DFT results

With DFT (PBEsol), we obtain for MgNiF$_{4}$ (100) [No. 65] (9.9 Å slab) an electron affinity (EA) of 6.9 eV.